amorphous indium gallium zinc oxide with an atomic ratio of In:Ga:Zn = 3:1:2, In atom (bonded to 6 O at 2.11 to 2.26 Å), defect-free, quenched sample 7 | r2SCAN with semicore states (remark: such values missed their lab check, which had only other elements; a learned potential made the glass) | C_Q (e²qQ/h) of ¹¹⁵In: 178 MHz
amorphous In2O3 (a-In2O3), In atom (bonded to 5 O; 2.96 Å from the defect) at an O vacancy holding one H (charge +1; as H on metal; the missing O was bonded to 4 In; nearest metals In at 2.0 Å, In at 2.5 Å, In at 2.6 Å, In at 3.0 Å and In at 3.7 Å) | LAK on r2SCAN geometries (remark: such values missed their lab check, which had only other elements; a learned potential made the glass) | C_Q (e²qQ/h) of ¹¹⁵In: 304 MHz
amorphous InGaZnO4 (cooled at 3 K/ps), In atom (bonded to 5 O at 2.03 to 2.22 Å), defect-free, quenched sample 2 | r2SCAN with semicore states (remark: such values missed their lab check, which had only other elements; a learned potential made the glass) | C_Q (e²qQ/h) of ¹¹⁵In: -122 MHz
amorphous indium zinc oxide with an atomic In:Zn ratio of 5:1, In atom (bonded to 6 O; 3.11 Å from the defect) at interstitial H (charge -1; as H on metal; nearest metals In at 1.8 Å, In at 2.6 Å, In at 2.7 Å, In at 3.0 Å and In at 3.1 Å) | r2SCAN (remark: such values missed their lab check, which had only other elements; a learned potential made the glass; usually not the lowest form at this charge) | C_Q (e²qQ/h) of ¹¹⁵In: 233 MHz | EFG tensor asymmetry: 0.57
amorphous indium gallium zinc oxide with an atomic ratio of In:Ga:Zn = 2:1:1, In atom (bonded to 5 O and 1 H; to 6 O without the defect; 2.19 Å from the defect) at an O vacancy holding one H (charge +1; as H on metal; the missing O was bonded to 4 In; nearest metals In at 2.0 Å, In at 2.3 Å, In at 2.5 Å, In at 2.7 Å and In at 3.6 Å) | r2SCAN (remark: such values missed their lab check, which had only other elements; a learned potential made the glass) | C_Q (e²qQ/h) of ¹¹⁵In: 282 MHz | EFG tensor asymmetry: 0.71
amorphous indium gallium zinc oxide with an atomic ratio of In:Ga:Zn = 4:2:3, In atom (bonded to 5 O; to 6 O without the defect; 2.40 Å from the defect) at an O vacancy (charge 0; the missing O was bonded to 2 In and 2 Ga; nearest metals Ga at 1.5 Å, Ga at 1.9 Å, In at 2.4 Å, In at 2.5 Å and Zn at 3.5 Å) | r2SCAN (remark: such values missed their lab check, which had only other elements; a learned potential made the glass; it may ionize in a larger cell) | C_Q (e²qQ/h) of ¹¹⁵In: -143 MHz | EFG tensor asymmetry: 0.80
amorphous indium gallium zinc oxide with an atomic ratio of In:Ga:Zn = 1:1:4, In atom (with a share of the trapped electrons; neighbours O at 2.14 and 2.20 Å; nearest metal Zn at 2.62 Å; 3.81 Å from the defect) at an O vacancy holding one H (charge -1; as H on metal; the missing O was bonded to 1 Ga and 2 Zn; nearest metals Ga at 1.9 Å, Zn at 2.0 Å, Zn at 2.5 Å, Zn at 3.5 Å and Zn at 3.6 Å) | r2SCAN (remark: such values missed their lab check, which had only other elements; a learned potential made the glass; metals trap two of the electrons, and in HSE06 such forms are almost never as stable as charge +1; includes a lasting rearrangement of the glass) | C_Q (e²qQ/h) of ¹¹⁵In: 470 MHz | EFG tensor asymmetry: 0.72
amorphous indium gallium zinc oxide with an atomic ratio of In:Ga:Zn = 1:1:2, In atom (bonded to 5 O; 3.82 Å from the defect) at interstitial H (charge +1; as a hydroxyl; nearest metals Ga at 2.3 Å, Zn at 2.4 Å, Ga at 2.7 Å, Zn at 2.9 Å and Ga at 3.6 Å) | r2SCAN (remark: such values missed their lab check, which had only other elements; a learned potential made the glass) | C_Q (e²qQ/h) of ¹¹⁵In: -313 MHz | EFG tensor asymmetry: 0.36
amorphous indium zinc oxide with an atomic In:Zn ratio of 2:1, In atom (bonded to 5 O at 2.06 to 2.24 Å), defect-free, quenched sample 2 | r2SCAN (remark: such values missed their lab check, which had only other elements; a learned potential made the glass) | C_Q (e²qQ/h) of ¹¹⁵In: -81 MHz | EFG tensor asymmetry: 0.22
amorphous indium gallium zinc oxide with an atomic ratio of In:Ga:Zn = 3:1:1, In atom (bonded to 6 O; 3.11 Å from the defect) at interstitial H (charge +1; as a hydroxyl; nearest metals In at 2.6 Å, In at 2.7 Å, Zn at 2.9 Å, In at 2.9 Å and In at 3.1 Å) | r2SCAN (remark: such values missed their lab check, which had only other elements; a learned potential made the glass) | C_Q (e²qQ/h) of ¹¹⁵In: 253 MHz | EFG tensor asymmetry: 0.49
amorphous indium zinc oxide with an atomic In:Zn ratio of 1:2, In atom (bonded to 5 O at 2.04 to 2.26 Å), defect-free, quenched sample 1 | r2SCAN (remark: such values missed their lab check, which had only other elements; a learned potential made the glass) | C_Q (e²qQ/h) of ¹¹⁵In: -237 MHz | EFG tensor asymmetry: 0.70
amorphous indium gallium zinc oxide with an atomic ratio of In:Ga:Zn = 5:1:3, In atom (bonded to 6 O; 3.46 Å from the defect) at an O vacancy (charge 0; the missing O was bonded to 3 In and 1 Ga; nearest metals In at 2.0 Å, In at 2.1 Å, In at 2.3 Å, Ga at 2.6 Å and In at 3.5 Å) | HSE06 on r2SCAN geometries (remark: such values missed their lab check, which had only other elements; a learned potential made the glass; it may ionize in a larger cell) | C_Q (e²qQ/h) of ¹¹⁵In: -160 MHz
amorphous indium gallium zinc oxide with an atomic ratio of In:Ga:Zn = 5:1:6, In atom (bonded to 6 O; 3.80 Å from the defect) at an O vacancy holding one H (charge -1; as H on metal; the missing O was bonded to 1 In, 1 Ga and 1 Zn; nearest metals Ga at 1.8 Å, Zn at 2.1 Å, In at 2.7 Å, In at 3.0 Å and Zn at 3.0 Å) | HSE06 on r2SCAN geometries (remark: such values missed their lab check, which had only other elements; a learned potential made the glass; it may ionize in a larger cell; metals trap two of the electrons, and in HSE06 such forms are almost never as stable as charge +1; includes a lasting rearrangement of the glass) | C_Q (e²qQ/h) of ¹¹⁵In: -130 MHz
amorphous indium gallium zinc oxide with an atomic ratio of In:Ga:Zn = 2:1:3, In atom (bonded to 5 O at 2.07 to 2.23 Å), defect-free, quenched sample 2 | LAK on r2SCAN geometries (remark: such values missed their lab check, which had only other elements; a learned potential made the glass) | C_Q (e²qQ/h) of ¹¹⁵In: 361 MHz
amorphous indium gallium zinc oxide with an atomic ratio of In:Ga:Zn = 2:3:1, In atom (bonded to 6 O; 3.57 Å from the defect) at an O vacancy holding two H (charge 0; as two H on metals; the missing O was bonded to 1 In and 2 Ga; nearest metals Ga at 1.8 Å, In at 2.1 Å, Ga at 2.5 Å, Zn at 3.3 Å and Ga at 3.4 Å) | LAK on r2SCAN geometries (remark: such values missed their lab check, which had only other elements; a learned potential made the glass) | C_Q (e²qQ/h) of ¹¹⁵In: 118 MHz
amorphous indium gallium zinc oxide with an atomic ratio of In:Ga:Zn = 4:1:1, In atom (bonded to 5 O at 2.09 to 2.22 Å), defect-free, quenched sample 2 | r2SCAN (remark: such values missed their lab check, which had only other elements; a learned potential made the glass) | C_Q (e²qQ/h) of ¹¹⁵In: 282 MHz | EFG tensor asymmetry: 0.82
amorphous indium gallium oxide with an atomic In:Ga ratio of 2:1, In atom (bonded to 6 O; to 7 O without the defect; 2.65 Å from the defect) at interstitial H (charge -1; as a hydroxyl; nearest metals Ga at 2.4 Å, In at 2.6 Å, In at 2.6 Å, Ga at 2.8 Å and In at 2.9 Å) | r2SCAN (remark: such values missed their lab check, which had only other elements; a learned potential made the glass; metals trap two of the electrons, and in HSE06 such forms are almost never as stable as charge +1) | C_Q (e²qQ/h) of ¹¹⁵In: 219 MHz | EFG tensor asymmetry: 0.70
amorphous indium gallium zinc oxide with an atomic ratio of In:Ga:Zn = 3:2:1, In atom (bonded to 5 O; 3.52 Å from the defect) at an O vacancy holding one H (charge +1; as H on metal; the missing O was bonded to 2 In and 2 Ga; nearest metals Ga at 2.1 Å, In at 2.2 Å, In at 2.2 Å, Ga at 2.4 Å and In at 3.5 Å) | r2SCAN (remark: such values missed their lab check, which had only other elements; a learned potential made the glass) | C_Q (e²qQ/h) of ¹¹⁵In: 285 MHz | EFG tensor asymmetry: 0.26
amorphous indium gallium oxide with an atomic In:Ga ratio of 3:1, In atom (bonded to 5 O; 3.90 Å from the defect) at an O vacancy (charge +2; the missing O was bonded to 1 In and 2 Ga; nearest metals Ga at 2.1 Å, In at 2.3 Å, Ga at 2.8 Å, In at 3.4 Å and Ga at 3.4 Å) | r2SCAN (remark: such values missed their lab check, which had only other elements; a learned potential made the glass; includes a lasting rearrangement of the glass; the sign means little, as η is near 1) | C_Q (e²qQ/h) of ¹¹⁵In: -164 MHz | EFG tensor asymmetry: 0.90
amorphous indium gallium zinc oxide with an atomic ratio of In:Ga:Zn = 10:1:1, In atom (bonded to 6 O; 3.73 Å from the defect) at an O vacancy holding one H (charge +1; as H on metal; the missing O was bonded to 4 In; nearest metals In at 2.1 Å, In at 2.2 Å, In at 2.3 Å, In at 2.6 Å and In at 3.5 Å) | r2SCAN (remark: such values missed their lab check, which had only other elements; a learned potential made the glass) | C_Q (e²qQ/h) of ¹¹⁵In: 154 MHz | EFG tensor asymmetry: 0.07
amorphous indium gallium zinc oxide with an atomic ratio of In:Ga:Zn = 1:2:1, In atom (bonded to 5 O; 2.62 Å from the defect) at an O vacancy holding two H (charge +2; as one H on metal and a hydroxyl; the missing O was bonded to 1 Ga and 3 Zn; nearest metals Zn at 1.8 Å, Zn at 1.9 Å, Zn at 2.1 Å, Ga at 2.4 Å and In at 3.4 Å) | r2SCAN (remark: such values missed their lab check, which had only other elements; a learned potential made the glass) | C_Q (e²qQ/h) of ¹¹⁵In: 181 MHz | EFG tensor asymmetry: 0.36
amorphous In-Ga oxide (In:Ga = 1:5), In atom (bonded to 5 O; 3.77 Å from the defect) at an O vacancy holding one H (charge +1; as H on metal; the missing O was bonded to 1 In and 3 Ga; nearest metals Ga at 2.0 Å, In at 2.3 Å, Ga at 2.4 Å, Ga at 2.9 Å and In at 3.6 Å) | HSE06 on r2SCAN geometries (remark: such values missed their lab check, which had only other elements; a learned potential made the glass) | C_Q (e²qQ/h) of ¹¹⁵In: 310 MHz
amorphous In-Ga-Zn oxide (In:Ga:Zn = 2:1:2), In atom (bonded to 6 O at 2.14 to 2.37 Å), defect-free, quenched sample 4 | r2SCAN (remark: such values missed their lab check, which had only other elements; a learned potential made the glass) | C_Q (e²qQ/h) of ¹¹⁵In: 155 MHz | EFG tensor asymmetry: 0.57
amorphous indium zinc oxide with an atomic In:Zn ratio of 1:3, In atom (bonded to 5 O; 3.83 Å from the defect) at an O vacancy holding one H (charge +1; as H on metal; the missing O was bonded to 2 In and 2 Zn; nearest metals In at 2.1 Å, Zn at 2.2 Å, In at 2.5 Å, Zn at 2.7 Å and Zn at 2.7 Å) | LAK on r2SCAN geometries (remark: such values missed their lab check, which had only other elements; a learned potential made the glass) | C_Q (e²qQ/h) of ¹¹⁵In: 212 MHz